Calculated properties

Formula  Space group  Method  Result
C28H24CoN18  P-1, #2  r2SCAN+rVV10  Bader volume averaged over Co sites 9.3 Å^3; Bader volume averaged over C sites 9.4 Å^3; Bader volume averaged over N sites 15.1 Å^3; Bader volume averaged over H sites 5.9 Å^3
La2Ir3PtSb4  P-4m2  r²SCAN  Bader volume averaged over La sites 22.2 Å^3; Bader volume averaged over Ir sites 24.0 Å^3; Bader volume averaged over Pt sites 23.1 Å^3; Bader volume averaged over Sb sites 20.6 Å^3